Computed values

Calculations on H interstitial in amorphous In-Hf-Zn-O (In:Hf:Zn = 3:1:2) (18 sampled electron trap sites, EF at the CBM) with HISS (remark: a learned potential made the glass; not checked against measurements) yield a percentage of sites favoring the +1 charge state energetically of 72 % and a percentage of sites favoring the -1 charge state energetically of 28 %. Calculations on H interstitial in amorphous In-Mg-O (In:Mg = 5:1) (18 sampled electron trap sites, EF at the CBM) with hybrid DFT (HSE06) (remark: a learned potential made the glass; not checked against measurements) yield a percentage of sites favoring the +1 charge state energetically of 100 %. With HSE06 (relaxed in HSE06), we obtain for H interstitial in amorphous In-W-Zn-O (In:W:Zn = 3:1:2) (17 sampled electron trap sites, EF at the CBM) (remark: a learned potential made the glass; not checked against measurements; single trapped electrons weren't searched, and may be lower in hybrids) a percentage of sites favoring the +1 charge state energetically of 53 % and a percentage of sites favoring the -1 charge state energetically of 47 %.